DFT-HSE06 predicts that GaBr$_{2}$I in P6$_{3}$/mmc has a calculated E$_{g}$^dir of 2.036 eV.
DFT-HSE06 gives Sr$_{2}$SiH$_{8}$ in C2/m a calculated E$_{g}$^dir of 3.963 eV.
DFT-r2SCAN predicts that ordered In$_{0.5}$Ga$_{0.25}$Al$_{0.25}$P in R3m (-1.6% biaxial strain in the (0001) plane) has a calculated E$_{g}$^dir of 1.364 eV.
AK13 predicts that AlSc$_{2}$CuO$_{5}$ in P3m1 has a calculated E$_{g}$^dir of 0.620 eV.
HSE06+D3 predicts that C$_{5}$FeO$_{5}$ in C2/c (at 4 GPa) has a calculated E$_{g}$^dir of 4.764 eV.
vdW-DF-cx predicts that C$_{3}$H$_{9}$In in P4$_{2}$/n (at 1.5 GPa) has a calculated E$_{g}$^dir of 3.810 eV.
QSGW gives AuScSr$_{2}$O$_{6}$ in Fm$\bar{3}$m a calculated E$_{g}$^dir of 4.323 eV.
DFT-PBEsol predicts that ordered Hg$_{0.2}$Zn$_{0.8}$Te in R3m has a calculated E$_{g}$^dir of 0.416 eV.
DFT-PBEsol gives ilmenite-type SnCaO$_{3}$ (+2.25% shear strain between [1-100] and [11-20]) a calculated E$_{g}$^dir of 3.296 eV.
B3PW91 gives PbMg$_{2}$S$_{3}$ in P$\bar{3}$m1 a calculated E$_{g}$^dir of 2.992 eV.
HSE06@PBE gives Li$_{2}$CAs$_{2}$ in I4/mmm a calculated E$_{g}$^dir of 1.159 eV.
As measured, unstrained GaAgP2Se6 (α, orthorhombic, Pbca) has a band gap of 2.6 eV. r2SCANh predicts that GaAgP$_{2}$Se$_{6}$ in P$\bar{3}$1c (-0.5% biaxial strain in the (0001) plane) has a calculated E$_{g}$^dir of 1.601 eV.
DFT-HSE06 gives K$_{2}$TeCl$_{4}$I$_{2}$ in I4/mmm a calculated E$_{g}$^dir of 2.747 eV.
DFT-HSE06 gives ordered MgGa$_{0.5}$Al$_{1.5}$O$_{4}$ in R3m (+1.2% biaxial strain in the (10-10) plane) a calculated E$_{g}$^dir of 5.233 eV, a directionally averaged hole effective mass (harmonic mean) of 1.571 mₑ, a strain-induced change in total energy of 3.098 meV/atom and an average in-plane stress (tensile positive) of 4.549 GPa.
DFT-HSE06 predicts that ordered Zr$_{0.5}$Ti$_{0.5}$PtSi in R3m has a calculated E$_{g}$^dir of 2.149 eV, an arithmetic mean of the Voigt and Reuss shear moduli of 77.15 GPa, a VRH Young's modulus of 202.2 GPa, a C$_{11}$ of 293.1 GPa, a C$_{12}$ of 124.3 GPa and a C$_{13}$ of 116.4 GPa.
evGW@r2SCAN gives KAlSe2 in I-42d a calculated E$_{g}$^dir of 4.936 eV.
DFT-HSE06 gives LiK$_{2}$P in Cmcm a calculated E$_{g}$^dir of 1.816 eV.
DFT-HSE06 gives Mg2ZnHgSe4 in Cm (+2% uniaxial strain along [100], other dimensions held) a calculated E$_{g}$^dir of 1.866 eV, a strain-induced change in total energy of 2.836 meV/atom and a stress along the uniaxial loading direction (positive for tension) of 1.739 GPa.
HSE06+D3 gives LaF$_{2}$I in R$\bar{3}$m (+1.5% biaxial strain in the (0001) plane) a calculated E$_{g}$^dir of 4.915 eV.
HSE06+D3(BJ) gives C9H5N in P-1 (-1.5% biaxial strain in the (010) plane) a calculated E$_{g}$^dir of 3.916 eV.
DFT-HSE06 predicts that AlAgSe$_{2}$O$_{8}$ in C2/m (at 4 GPa) has a calculated E$_{g}$^dir of 3.929 eV.
HSEsol predicts that InB$_{3}$N$_{2}$Sb$_{2}$ in Pmm2 (on the lattice of InB3N2As2) has a calculated E$_{g}$^dir of 0.350 eV.
TPSS predicts that CH4N2S in Pmc21 has a calculated E$_{g}$^dir of 3.632 eV.
BLYP predicts that InZnPTe in R3m (remark: doubtful: the gap is so narrow that the bands may be crossed or inverted) has a calculated E$_{g}$^dir of 0.032 eV.